r2SCAN on r2SCAN+rVV10 geometries run on surface-fluorinated α-Al2O3(0001) bearing 15.3 bridge-bonded F per nm², surface Al atom (bonded to 2 F and 3 O, and to O of the adsorbate; 0.8 Å below the adsorbate-free surface's top heavy atom; one of 2 alike) beside reacted atomic O (turned into FO (with F from the slab, on Al)), θ = 0.73 nm⁻² (remark: other products may be lower) finished: ground-state Bader charge of Al = 2.52 e, final-state Bader charge of Al, including the core-hole charge = 3.03 e, spread of the Al 2p3/2 initial-state shifts across like atoms (highest minus lowest) = 0.27 eV